Eu₅Nb₄O₁₅ in No. 164 by DFT-r2SCAN → O 2p orbital occupancy per atom 4.8, band center ε_2p − EF of occupied O states -5.32 eV
Cu₆GaO₈ in No. 225 by DFT-r2SCAN → O 2p orbital occupancy per atom 5.0, band center ε_2p − EF of occupied O states -4.63 eV
LaPd2Si in Cmcm by DFT-r2SCAN → La 5d orbital occupancy per atom 2.1, band center ε_5d − EF of occupied La states -2.37 eV, La 4f orbital occupancy per atom 0.2, band center ε_4f − EF of occupied La states -2.07 eV, Pd 4d orbital occupancy per atom 9.2, band center ε_4d − EF of occupied Pd states -3.46 eV
V₄C₂SbAs in No. 187 by DFT-r2SCAN → Sb 5p orbital occupancy per atom 3.5, band center ε_5p − EF of occupied Sb states -4.32 eV, As 4s orbital occupancy per atom 1.6, band center ε_4s − EF of occupied As states -11.96 eV, As 4p orbital occupancy per atom 3.6, band center ε_4p − EF of occupied As states -4.21 eV
LaYCrN₄ in No. 11 by DFT-r2SCAN → La 5d orbital occupancy per atom 1.3, VBM-referenced center of mass of the occupied La 5d partial DOS -2.42 eV, La 4f orbital occupancy per atom 0.2, VBM-referenced center of mass of the occupied La 4f partial DOS -1.54 eV, Y 4d orbital occupancy per atom 1.3, VBM-referenced center of mass of the occupied Y 4d partial DOS -2.34 eV
Ta₂Rh₅Ga in No. 55 by DFT-r2SCAN → Ta 5d orbital occupancy per atom 3.7, band center ε_5d − EF of occupied Ta states -3.98 eV, Rh 4d orbital occupancy per atom 8.3, band center ε_4d − EF of occupied Rh states -3.40 eV, Ga 4s orbital occupancy per atom 1.1, band center ε_4s − EF of occupied Ga states -8.10 eV
Sr₂CuGeSi₂ in No. 69 by DFT-r2SCAN → Si 3p orbital occupancy per atom 3.4, band center ε_3p − EF of occupied Si states -2.75 eV
ZrTiCo₂Ir₂Zn₂ in No. 115 by DFT-r2SCAN → Zr 4d orbital occupancy per atom 3.3, band center ε_4d − EF of occupied Zr states -2.82 eV, Ti 3d orbital occupancy per atom 2.9, band center ε_3d − EF of occupied Ti states -2.39 eV, Co 3d orbital occupancy per atom 7.9, band center ε_3d − EF of occupied Co states -1.82 eV